Simulation summary

Within r2SCAN meta-GGA, the (011) surface of HfW2N4 in Pnnm is found to have a specific surface energy of 2.6 J/m2. PoTe in No. 3 was studied in r2SCAN+rVV10 (remark: without spin-orbit coupling), where its calculated energy band gap equals 0.1 eV. BaGaBi intermetallic in No. 156 was studied in r2SCAN meta-GGA, where its shear modulus equals 19 GPa and its Young's modulus of elasticity equals 48 GPa. Within r2SCAN meta-GGA, GaGe8As in Imm2 is found to have a compression modulus of 70 GPa. Within r2SCAN meta-GGA, Re4Pt3 intermetallic in No. 164 is found to have a mean atomic volume of 15 Å³ per atom. Within r2SCAN meta-GGA, B2O3 in Cmcm is found to have a net magnetization of 0.0 Bohr magnetons per atom. Within r2SCAN meta-GGA, AuIn2 intermetallic in No. 166 is found to have a net magnetization of 0.0 Bohr magnetons per atom. Within r2SCAN meta-GGA, Ca2YCu3O6 (calcium yttrium copper oxide) in No. 12 is found to have a compression modulus of 144 GPa. ErOI in P4/nmm was studied in r2SCAN+rVV10, where its shear modulus equals 27 GPa and its Young's modulus of elasticity equals 66 GPa. Within r2SCAN+rVV10, Sc2O2Se in No. 164 is found to have a mean atomic volume of 14 Å³ per atom. Within r2SCAN, for the best-conducting or the mean polarisation, SrY2Te3 (strontium yttrium telluride) in No. 71 is found to have a lowest plasmon energy for the most conductive or the average polarisation of 1.86 eV. Within vdW-DF-cx, TiSe2S in No. 11 is found to have a net magnetization of 0.0 Bohr magnetons per atom. CuAl3 intermetallic in No. 123 was studied in DFT (PBEsol), where its mean atomic volume equals 15 Å³ per atom. Sr2Ac3N3H4 in No. 139 was studied in HSE06 hybrid DFT, where its calculated Eg^dir equals 1.28 eV. Within r2SCAN+rVV10, InGeS in No. 166 is found to have a mean atomic volume of 25 Å³ per atom. Within r2SCAN+rVV10, TlSrSb3Si2O13 in P-31m (temperature: 300) is found to have a largest eigenvalue of κ_lat (r2SCAN, phonon BTE, T = 300 K) of 10.43 W m⁻¹ K⁻¹, a mean κ_lat at 300 K with no phonon–isotope scattering (r2SCAN phonon BTE) of 7.52 W m⁻¹ K⁻¹, a four-phonon contribution to the total scattering rate of heat-carrying phonons at 300 K (BTE, r2SCAN) of 8.0 % and a MFP below which phonons contribute 50% of κ_lat at 300 K (r²SCAN, BTE) of 16.2 nm. Within r2SCAN, with independent particles, half-Heusler MnIrSn is found to have a 193 nm k value of the film of 1.64, a n (film, λ = 193 nm) of 1.55 and a film thickness required to reach an optical density of 3 at 193 nm of 66 nm. ZnInSbTe in Cc (start: r²SCAN, carriers: electrons) was studied in G₀W₀@r2SCAN, with spin-orbit coupling where it matters, at 300 K, where its G0W0 electron density-of-states effective mass equals 0.07 mₑ. Within r2SCAN meta-GGA, Hf3TaV3C3Cl8 in No. 156 is found to have a calculated energy band gap of 0.0 eV. Within r2SCAN meta-GGA, Zn2In3 in I-43d is found to have a mean atomic volume of 24 Å³ per atom. Ge7As7P24 in P-1 was studied in r2SCAN+rVV10, where its net magnetization equals 0.0 Bohr magnetons per atom. Within r2SCAN+U, Bi3Ni2TaO9 (bismuth nickel tantalum oxide) in No. 14 is found to have a maximum magnetic moment on an individual atom of 1.70 Bohr magnetons, a μ0M of 0.00 T and an energy gain of the FM state over the most stable alternative spin configuration of -35.9 meV per magnetic atom. Bi3Mg2Sb3O14 in No. 1 was studied in Meep, on r2SCAN with the gap of HSE06, where its polarization extinction ratio (PER) of the wire grid at 193 nm equals 35.4 dB and its WGP transmittance at 193 nm equals 21 %. Within r2SCAN+U, La8Cu7O19 in C2/c is found to have a mean atomic volume of 13 Å³ per atom. Within r2SCAN meta-GGA, MgMo2B2 (magnesium molybdenum boride) in No. 127 is found to have a mass density of 6.97 g/cm^3, a cohesive energy Ec of 5.28 eV atom⁻¹ and a Fermi-level density of states of 0.592 per eV per atom. LaGaN2 in P3121 was studied in HSEsol, where its mean atomic volume equals 15 Å³ per atom. Within r2SCAN+U, Cu2MgTiO4 (copper magnesium titanium oxide) in No. 12 (remark: without LO-TO splitting) is found to have a highest phonon wavenumber at q = 0 (without LO–TO splitting) of 721 cm-1. NbV2O3 (niobium vanadium oxide) in No. 123 was studied in r2SCAN, for the best-conducting or the mean polarisation (remark: above a zero of ε1 at 1.28 eV that is too damped to count), where its lowest plasmon energy for the most conductive or the average polarisation equals 13.78 eV. SrCaTa2Nb2O12 in P-3 was studied in r2SCANh, where its net magnetization equals 0.0 Bohr magnetons per atom. CaOs4B4 (calcium osmium boride) in No. 86 was studied in r2SCAN meta-GGA, where its calculated energy band gap equals 0.0 eV. Within Boltzmann equation in the hybrid HSE06, alpha-copper gallium oxide (temperature: 300) is found to have a κl,avg (HSE06, T = 300 K) of 31.1 W m⁻¹ K⁻¹, a smallest principal value of the HSE06 BTE lattice thermal conductivity tensor at 300 K of 24.32 W m⁻¹ K⁻¹, a HSE06 Boltzmann-transport lattice thermal conductivity anisotropy (highest/lowest direction) at 300 K of 1.84, a mode-averaged relative phonon linewidth ⟨Γ/ω⟩ (HSE06 + BTE, 300 K) of 1.52 % and a κC/(κP + κC) at 300 K (phonon BTE, HSE06) of 0.52 %. Within DFT (PBEsol), Ca3V2O8 (calcium orthovanadate) in No. 14 is found to have a net magnetization of 0.0 Bohr magnetons per atom.